Calculations on Sn at the Σ13 (510)[001] STGB in bcc Mo (0.76 nm² per solute atom) with PBEsol (remark: the same calculation in r2SCAN missed its lab check) yield a lowest segregation energy, referenced to a substitutional site in bulk Mo (negative values favour segregation) of -1.18 eV.